Formula	Space group	System	Functional	Result
TaMo₄Se₁₀	P1, No. 1	antimony atom occupying a molybdenum lattice site (site 3 of 4), 1 in 8	BEEF-vdW	electronic DOS in a window of about ±0.4 eV centered on the Fermi energy 0.297 states/eV per atom
IrB	Cmcm, No. 63	-	BEEF-vdW	electronic DOS in a window of about ±0.4 eV centered on the Fermi energy 0.134 states/eV per atom
Ni₆ZnAl₈	R3̄, No. 148	cadmium atom occupying an aluminum lattice site (11-fold site), 1 in 16	optB86b-vdW	electronic DOS in a window of about ±0.4 eV centered on the Fermi energy 0.353 states/eV per atom
Ti₃C₂As	P6₃/mmc, No. 194	-	DFT-PBEsol	electronic DOS in a window of about ±0.4 eV centered on the Fermi energy 0.429 states/eV per atom
ZrFe₂Al	Immm, No. 71	-	DFT-PBEsol	electronic DOS in a window of about ±0.4 eV centered on the Fermi energy 1.020 states/eV per atom; degree of spin polarisation around E_F -45.14 %; polycrystalline shear modulus in the Voigt-Reuss-Hill approximation 96.59 GPa; Young's modulus E in the Hill approximation 245.4 GPa; maximum spin magnetic moment on a single atom 0.488 Bohr magnetons; Poisson's ratio (Voigt–Reuss–Hill average) 0.271
FeCo₃Al₄	P4/mmm, No. 123	iridium atom occupying a cobalt lattice site (site 2 of 2), 1 in 12	DFT-PBEsol	electronic DOS in a window of about ±0.4 eV centered on the Fermi energy 0.588 states/eV per atom; degree of spin polarisation around E_F -19.00 %; maximum spin magnetic moment on a single atom 0.575 Bohr magnetons
anti-Th3P4-type Yb₄As₃	-	strontium atom occupying an ytterbium lattice site, 1 in 16	DFT-r2SCAN	electronic DOS in a window of about ±0.4 eV centered on the Fermi energy 0.620 states/eV per atom
BaMg6Zn4	P-6m2	neutral Mg vacancy (11-fold site), 33-atom cell	DFT (LDA)	electronic DOS in a window of about ±0.4 eV centered on the Fermi energy 0.442 states/eV per atom
MgScZn3	P21/m	-	MS-B86bl	electronic DOS in a window of about ±0.4 eV centered on the Fermi energy 0.487 states/eV per atom
Ti₂NbAl₃	P3̄m1, No. 164	tungsten atom occupying a niobium lattice site, 1 in 6	DFT-PBEsol	electronic DOS in a window of about ±0.4 eV centered on the Fermi energy 0.642 states/eV per atom
AuTaS₃	Cmcm, No. 63	-	DFT-PBEsol	electronic DOS in a window of about ±0.4 eV centered on the Fermi energy 0.072 states/eV per atom
Ta₃W₅	Im3̄m, No. 229	neutral nitrogen interstitial, 32-atom cell	DFT-r2SCAN	electronic DOS in a window of about ±0.4 eV centered on the Fermi energy 0.443 states/eV per atom
Al4Zr2C5	R-3m	N substituting for C (next to 5 Al), 1 in 15	DFT-PBEsol	electronic DOS in a window of about ±0.4 eV centered on the Fermi energy 0.115 states/eV per atom
WRh₂Co	Amm2, No. 38	nickel atom occupying a cobalt lattice site, 1 in 8	DFT-r2SCAN	electronic DOS in a window of about ±0.4 eV centered on the Fermi energy 0.577 states/eV per atom; degree of spin polarisation around E_F -2.18 %; total magnetic moment per cell 9.614 Bohr magnetons; maximum spin magnetic moment on a single atom 1.578 Bohr magnetons
Co₈Ge₅Si₃	R3, No. 146	neutral silicon on the germanium site (site 3 of 3), 32-atom cell	DFT (LDA)	electronic DOS in a window of about ±0.4 eV centered on the Fermi energy 0.556 states/eV per atom
La₂CuIn₇	P4mm, No. 99	neutral indium vacancy (site 2 of 5), 30-atom cell	r²SCAN+D3(BJ)	electronic DOS in a window of about ±0.4 eV centered on the Fermi energy 0.358 states/eV per atom